With BEEF-vdW, we obtain for FePd2Ni5 [I4/mmm] (at 1.5 GPa) a cell volume per atom of 12.3 Å^3/atom. With DFT (PBEsol), we obtain for EuCu [P63/mmc] an average DOS within approximately ±0.2 eV of the Fermi level of 1.557 states/eV per atom, a spin polarization near the Fermi level of 67.66 %, an arithmetic mean of the Voigt and Reuss shear moduli of 13.27 GPa, a Young's modulus (Voigt–Reuss–Hill average) of 34.30 GPa, a c11 of 66.64 GPa and a c12 of 32.66 GPa. With DFT-LDA, we obtain for Pt5Cu [P4/mmm] an average DOS within approximately ±0.2 eV of the Fermi level of 1.578 states/eV per atom. Calculations on Al2TeSe [P-6m2] with rev-vdW-DF2 (remark: without LO-TO splitting) yield a top zone-centre optical mode of 440 cm^-1. With HSE06 hybrid DFT, we obtain for α-Ga2O3 a calculated band gap E_g of 4.61 eV. In experiments on Ga2O3 (R-3c), the band gap is 5.1 eV (α, corundum). Calculations on CuIn3As2S2 [P-4m2] with r2SCAN meta-GGA yield a bulk modulus K of 64 GPa. With HSE06 hybrid DFT, we obtain for NaCN [R3m] an E_form of -0.14 eV/atom. When NaCN (Fm-3m) is measured, the formation enthalpy is -87.5 kJ/mol (298 K). With B3LYP, we obtain for Mg2ZnHg9S6Te6 [Cm] a calculated band gap E_g of 0.61 eV.